Simulation summary

We ran HSE06 on r2SCAN geometries on an In atom (bonded to 6 O at 2.09 to 2.33 Å) in amorphous In-Ga-Zn oxide (In:Ga:Zn = 2:1:1) (defect-free, quenched sample 5) (remark: such values missed their lab check, which had only other elements; a learned potential made the glass) and found that its indium-115 quadrupolar coupling C_Q is -256 MHz.

We ran r2SCAN on an In atom (bonded to 5 O at 2.04 to 2.24 Å) in InGaZnO4 (amorphous, low density, 5.53 g/cm³) (pristine, quenched model 4) (remark: such values missed their lab check, which had only other elements; a learned potential made the glass; the sign means little, as η is near 1) and found that its indium-115 quadrupolar coupling C_Q is -381 MHz and its η_Q is 0.99.